According to r²SCAN, Cd3Hg2S3Se2 in R3m has a theoretical gap between the highest occupied and lowest unoccupied levels of 0.198 eV and a theoretical largest eigenvalue gap in the neighborhood of the Fermi level of 0.203 eV.

In the lab, bulk Se0.5Te0.5 (alloy, P3121) shows an optical gap of 0.75 eV (approximate, nominal composition, optical absorption). According to GGA-PBE, the (100) surface plane of TeSe in C2 (5.6-Å-thick slab) has a theoretical energy gap of 0.39 eV.

At the DFT-LDA level, a sheet of TaMoS4 in Pmmn (1 layer) shows an average DOS within approximately ±0.2 eV of the Fermi level of 0.456 states/eV per atom.

At the GGA-PBEsol level, the (11-20) surface plane of CsLuS2 in R-3m (4.0-Å-thick slab) shows an EA of 2.20 eV.

According to MACE-MPA-0+D3(BJ) (machine-learned potential), Cs2Pt3S2Se2 in Fmm2 has a lowest optical-branch frequency at the BZ center (negative for an imaginary mode) of 40.42 cm-1.

At the r²SCAN level, the (100) surface of RbKS3 in Cmc21 (7.4 Å film) shows a theoretical minimum direct band gap of 1.997 eV.

According to GGA-PBEsol, PdPt7GeSi7 in P1 has a volumetric mass density of 12.04 g/cc, a mean nearest-neighbor separation of 2.428 Å, an a-axis lattice constant of 5.599 Å, a cell parameter along the b axis of 5.953 Å, a c-axis lattice parameter of 7.205 Å and an avg. distance from Pt to its 10 NNs of 2.672 Å.

At the PBE+D3 level, the (010) surface plane of ordered In0.5Al0.5N in Pna2_1 (13.3-Å-thick slab) shows an EA of 4.20 eV.

At the HSE06@PBE level, the (010) surface plane of ordered Ga0.5Al1.5S3 in Cm (3.6-Å-thick slab) shows an ionization potential of 6.30 eV.

According to GGA-PBEsol, the neutral As vacancy (V_As) (next to 3 Al and 1 Ga) in GaAl3PAs3 in Pm (relative to the pure elements, supercell of 32 atoms) has a formation energy E_f of 3.59 eV.

According to rSCAN, a sheet of MoSeTe in P-3m1 (2L) has an ionization potential of 5.70 eV.

In experiments on Al2O3 (phase not stated), the mean surface energy is 0.905 J/m² (face). According to GGA-PBEsol, the (11-20) surface plane of Al2O3 in R-3 (9.6-Å-thick slab) has an E_surf of 1.87 J/m².

At the GGA-PBE level, YAlIn2N4 in Cmmm shows a Voigt–Reuss–Hill shear modulus of 89.53 GPa, a VRH-averaged elastic modulus E of 228.8 GPa, a Γ-point frequency of the computational cell's topmost phonon branch of 579.1 cm-1, an E_mix (ref. YAl3N4 and YIn3N4, both Cmmm) of 37.91 meV per atom, a Poisson's ratio νH in the Hill approximation of 0.278 and a longitudinal acoustic velocity (polycrystalline average) of 6.550 km s⁻¹.

According to DFT-LDA, the (001) surface of SnTe2 in Pa-3 (3.7 Å film) has an average DOS within approximately ±0.2 eV of the Fermi level of 0.117 states/eV per atom.

At the PW91 level, InGaAlN3 in P3m1 shows a theoretical largest eigenvalue gap in the neighborhood of the Fermi level of 0.862 eV and a theoretical gap between the highest occupied and lowest unoccupied levels of 0.862 eV.

Experiment gives Fe3O4 (Fd-3m) an ordered moment of 3.7 μB (powder, for Fe, 298 K, B (octahedral) site, room temperature uncertain). At the GGA-PBEsol level, magnetite (Fe3O4) in Fd-3m shows a spin polarisation in the vicinity of the Fermi level of -65.32 % and a maximum atom-resolved spin moment of 3.480 μ_B.

At the GGA-PBE level, the (11-20) surface of MgZnO2 in P-6m2 (7.0 Å film) (remark: doubtful: it includes the strain energy of another functional's geometry) shows an E_surf of 0.99 J/m².

At the DFT-LDA level, a neutral S interstitial (S_i) in galena (PbS) in Fm-3m (32-atom host supercell, Pb-rich regime) (remark: doubtful: it includes the strain energy of another functional's geometry) shows a formation energy E_f of 2.35 eV.

According to SevenNet-l3i5 (machine-learned potential), the (010) surface plane of Zr2NbCN2 in Imm2 (6.8-Å-thick slab) has an E_surf of 1.40 J/m².

At the HSE06@PBE level, a sheet of MgSn5O6 in Pmm2 (1 layer) shows a theoretical energy gap of 3.55 eV.

At the rigid-ion Morse (force field) level, Ba3SrSn4O12 in Pmm2 (remark: doubtful) shows a bulk modulus B of 154 GPa.

According to GGA-PBE, a (010) film of TiSnO4 (approximately 10 Å in thickness, {110}-oriented with respect to the parent tetragonal axes) has an a-axis lattice constant of 3.095 Å, a cell parameter along the b axis of 6.703 Å, a mean nearest-neighbor separation of 1.982 Å and a separation of the outermost nuclei along the surface normal of 9.070 Å.

At the GGA-PBE level, a Si atom occupying an As lattice site (Si_As) in InAl3AsPSb2 in Pmm2 (1 out of 4) (remark: doubtful) shows an energy of substitution of 1.57 eV.

At the GGA-PBE level, a Ba atom occupying a Sr lattice site (Ba_Sr) in SrGa2 in P6/mmm (1 out of 8) shows an average DOS within approximately ±0.4 eV of the Fermi level of 0.470 states/eV per atom.

At the r²SCAN level, Al5InP2As3Sb in Cm shows a CBM effective mass of 0.33 m₀.

According to GGA-PBEsol, the neutral Ag vacancy (V_Ag) in CsAgF3 in I4/mcm (30-atom simulation cell) has an average DOS within approximately ±0.4 eV of the Fermi level of 0.243 states/eV per atom.

According to SevenNet-0 (machine-learned potential), Li4Mg2Ag8ZnCd in P2/m has a Voigt–Reuss–Hill shear modulus of 8.43 GPa, a VRH-averaged elastic modulus E of 24.10 GPa, a Γ-point frequency of the computational cell's topmost phonon branch of 279.5 cm-1 and an E_mix (ref. Li2MgAg4Cd and Li2MgAg4Zn, both R-3m) of -1.114 meV per atom.

At the revPBE level, the (001) surface plane of CoP in Pnma (13.7-Å-thick slab) (remark: doubtful: it includes the strain energy of another functional's geometry) shows an E_surf of 1.22 J/m².

At the DFT-LDA level, a neutral N vacancy in Ti2CN in R-3m (28-atom cell, from the pure elements) (remark: doubtful: it includes the strain energy of another functional's geometry) shows a formation energy E_f of 3.29 eV.

According to GGA-PBEsol, InGaZnO4 in R3m has an a-axis lattice constant of 3.312 Å and a c-axis lattice parameter of 25.74 Å.

According to RPBE, a (10-10) film of LiAuSn (about 8 Å thick, with Sb for the outermost Sn) has a theoretical energy gap of 0.00 eV.

According to GGA-PBEsol, Sn5Si2Ge3 in R3m has an enthalpy of formation of 0.13 eV atom⁻¹.